Task: estimate the PBEsol result for Mg2Pd3Sb [P-3m1].
Answer: bulk modulus 117 GPa

Task: estimate the r2SCAN result for La4H3FCl8 [Imm2, #44] (remark: doubtful: it includes the strain energy of another functional's geometry).
Answer: energy relative to the composition-weighted average of LaHCl2 and LaFCl2 in their P63/mmc forms 2.503 meV/atom

Task: estimate the r2SCAN+SOC result for Hf_Ti^{0} in HfTi2Zn3 [P4/mmm, #123] (24-atom cell, μ_i = μ_i(pure element)).
Answer: defect formation enthalpy ΔH_f 0.07 eV

Q: What does HSE06 give for the (11-20) surface plane of Hg3S2Se [P3m1, #156] (8.4 Å thick film) (remark: doubtful: the cells may differ in a second way, such as a distortion that only some of them made, so their differences needn't come from the stated change)?
A: The calculated band-gap energy is 1.44 eV.